Calculated properties

At the HSE06 hybrid DFT level, C on O's site in bixbyite In2O3 (Ia-3) (net spin 1 μB at charge +3 and 0 μB at charge +2) (remark: it has rearranged away from the named sites; a lower state was found; one charge is never the lowest (negative U); from an extrapolated curve; such values missed their lab check) shows a reorganization energy in charge state +2, from the optimized geometry of charge state +3 of 0.93 eV and a S (q = +2, from the q = +3 geometry) of 45.

At the HSE06 at r²SCAN's lattice level, a pair made of silicon incorporated on the hafnium sublattice and titanium incorporated on the hafnium sublattice in polar orthorhombic hafnium oxide (Pca21) (charge 0, C1 symmetry) shows an average Si–O bond length over 3 bonds to the defect Si of 1.736 angstrom.

According to r²SCAN ΔSCF, an O atom (neighbours Zn at 1.92 Å (which has 4 O), In at 2.08 Å (4 O), In at 2.15 Å (5 O), Zn at 2.19 Å (5 O); 3.19 Å from the defect) at interstitial H (charge -1; as H on metal; nearest metals In at 1.8 Å, Zn at 1.9 Å, Zn at 2.1 Å, In at 2.9 Å and In at 2.9 Å) in amorphous indium zinc oxide with an atomic In:Zn ratio of 1:2 (remark: not checked against measurements; a learned potential made the glass; usually not the lowest form at this charge; without the cell's charged background, about 0.2 eV higher per unit of positive charge) has a ΔBE(O 1s) relative to the O mean in the defect-free film of -0.02 eV.

According to transition-state theory on rev-vdW-DF2//r²SCAN+rVV10, the reaction H(g) + NH2* → NH* + H2(g) (abstraction by a radical) at a surface Si atom on 3C-SiC(001)-2x1, H-covered except at the site (a neighbouring Si bears H, 1.52 nm² cell) (remark: r2SCAN+rVV10 missed its lab check on barriers) has a log10 of the rate in s⁻¹ per unoccupied site for gas-phase reactant at 1 Torr crossing the barrier at 1100 °C of 4.7, a log10 of the rate in s⁻¹ per unoccupied site for gas-phase reactant at 1 Torr crossing the barrier at 1350 °C of 4.8 and a log10 of the rate in s⁻¹ per unoccupied site for gas-phase reactant at 1 Torr crossing the barrier at 1600 °C of 4.8.

According to r2SCAN meta-GGA, an ordered alloy with Y substituting for 1 of 4 Al atoms in aluminum nitride (AlN) (P63mc) (wurtzite structure, neutral Al3YN4 cell of symmetry P3m1, Y fills whole (0001) planes, in tension along [0001], other stresses relaxed) (remark: the cell distorts with no load, and only one orientation of that was followed; a plane has slipped, so the cell is no longer wurtzite) has a tensile Cauchy stress σ at a strain of 13.8% of 34.1 GPa and a tensile Cauchy stress σ at a strain of 17.5% of 30.4 GPa.

At the HSE06 on r²SCAN geometries level, a Ga atom (bonded to 4 O; 3.78 Å from the defect) at an O vacancy holding one H (charge +1; as H on metal; the missing O was bonded to 2 In, 1 Ga and 1 Zn; nearest metals Zn at 2.0 Å, In at 2.2 Å, In at 2.3 Å, Ga at 2.5 Å and In at 3.3 Å) in amorphous InGaZnO_x (In/Ga/Zn molar ratio 1/2/1) (remark: such values missed their lab check; a learned potential made the glass) shows a C_Q(⁷¹Ga) of 14.1 MHz.

According to r²SCAN+rVV10, the band of the scissor of NH2 bonded to Si (4 modes per cell) at the reacting site after the step N-H* + HfI4 → N-HfI3* + HI on β-Si3N4(0001) with 6.0 NH2/nm² and 6.0 NH/nm² (1.5 nm² cell) (remark: such values missed their lab check in r2SCAN+rVV10; the product may have lower forms) has a lowest harmonic normal-mode frequency within the band of 1529 cm-1 and a harmonic frequency ω of the band's highest-frequency mode of 1577 cm-1.

At the r²SCAN+rVV10 level, the reaction Si-H* + AlMe2Cl → Si-Me* + AlHMeCl (ligand's swap with surface hydrogen) on H-terminated Si(100)-(2×1) with one H per dimer atom (1.18 nm² cell) shows a ΔE_ZPE for the forward barrier from the adsorbed state of 0.03 eV, a zero-point energy correction to the transition-state energy relative to the separated reactants of 0.05 eV, a ΔZPE of adsorption prior to reaction of 0.02 eV and a ΔZPE (separated reactants → separated products) of 0.00 eV.